crystal & symmetry & system & method & remark & result \\
\hline
Zn3CdSeS2Te & Cm, #8 & - & PET-OMAD-S (machine-learned potential) & - & transverse wave speed c_T in a polycrystalline solid 2.166 km s⁻¹; Debye temperature from elastic wave velocities 252.3 K \\
AlCaBa2 & P4/mmm, #123 & - & r2SCAN & - & intrinsic resistivity at 300 K 50.6 micro-ohm cm \\
Ga4InCuSe8 & P-42m, #111 & - & SG4 & doubtful & hole eff. mass (directional harmonic avg.) 0.954 mₑ \\
Fe5MnP & P4/mmm, #123 & - & AM05 & doubtful & net magnetic moment μ 0.69 μ_B/atom \\
Mo2ZrCN2 & I4mm, #107 & cell parameters taken from ZrNb2CN2 & LDA & - & D(E) averaged from about 0.2 eV below to about 0.2 eV above E_F 0.456 states/eV per atom \\
Mg2Sr3BaAs4 & Cm, #8 & - & r2SCAN+SOC & - & ΔE_f -1.26 eV per atom \\
BeO & P42/mnm, #136 & under uniaxial strain of +1% in the [001] direction & PBEsol & - & energy difference ΔE with respect to the unstrained lattice 0.775 meV atom⁻¹; uniaxial stress σ (positive in tension) 3.955 GPa \\
VScO4 & Cmcm, #63 & - & PET-OMAD-S (machine-learned potential) & - & Hill shear modulus 46.37 GPa; Young's modulus E in the Hill approximation 117.5 GPa; energy difference ΔE with respect to the I41/a phase -7.91 meV atom⁻¹; Poisson's ratio (Voigt–Reuss–Hill average) 0.267; speed of sound (longitudinal, polycrystalline) 6.524 km s⁻¹; transverse wave speed c_T in a polycrystalline solid 3.681 km s⁻¹ \\
InSc2N3 & P-3m1, #164 & under uniaxial strain of +1% in the [0001] direction & PBEsol & - & lowest optical-branch frequency at the BZ center (negative for an imaginary mode) 115.5 1/cm; mean phonon thermal conductivity κ_ph at a temperature of 300 K 11.87 W/mK; phonon thermal conductivity κ_ph in the plane normal to c at 300 K 13.14 W/mK; phonon thermal conductivity along the c-axis at 300 K 9.332 W/mK; lattice thermal conductivity (κ_xx + κ_yy + κ_zz)/3 at 300 K with one isotope per element 11.88 W/mK \\
Nb2PtAl3 & Cmmm & - & r2SCAN & - & ΔE_f -0.63 eV per atom \\
ordered MgTe0.25Se0.75 & Pm-3m, #221 & - & PBEsol+D3(BJ)-ATM & - & atomic volume 20.9 Å^3/atom \\
Al2In2P3N & Pmm2, #25 & - & r2SCAN & - & lowest optical-branch frequency at the BZ center (negative for an imaginary mode) 61.45 1/cm; mean phonon thermal conductivity κ_ph at a temperature of 300 K 18.89 W/mK; lattice thermal conductivity (κ_xx + κ_yy + κ_zz)/3 at 300 K with one isotope per element 18.92 W/mK \\
SnCd2S2Se & P3m1, #156 & cell parameters taken from Pb2SnS2Se & PBEsol & doubtful: a control may not isolate what it is meant to, or may not be quite as described & lowest optical-branch frequency at the BZ center (negative for an imaginary mode) -36.55 1/cm \\
AuAgSr2O4 & C2/m, #12 & - & HSE06 & - & calculated bandgap energy 1.61 eV \\
RbB2NbO6 & R-3 & - & GW (G0W0@HSE06) & - & calculated direct band gap 4.759 eV \\
Ti2TaCu3 & P2/m & - & PBEsol & - & B_0 155 GPa \\
BaSrBiInS5 & Cmc21 & - & r2SCAN & - & ε_s 24.9 \\
ordered PbSi1.5Ge2.5 & R3m, #160 & - & HSE06 & - & ΔE_f 0.22 eV per atom \\
HgSn4SeTe4 & I4mm & - & MN15-L & - & D(E) averaged from about 0.2 eV below to about 0.2 eV above E_F 0.281 states/eV per atom \\
Co2IrSi3 & P4/mmm, #123 & - & PBEsol & - & B_0 252 GPa \\
CuIr2Ti & P4/mmm, #123 & - & SCAN+rVV10 & - & ΔE_f -0.63 eV per atom \\
CaMgZn2Al & I-4m2 & -1.5% biaxial strain in the (001) plane & r2SCAN & - & atomic volume 20.3 Å^3/atom \\
AlInNSb & P2221, #17 & - & HSE06 & doubtful: it relaxed to a cell whose proportions differ from the given one's by over 8% & atomic volume 20.6 Å^3/atom \\
AlZnPS & R3m, #160 & -1% equibiaxial strain in (10-10) & TASK & - & calculated bandgap energy 3.13 eV \\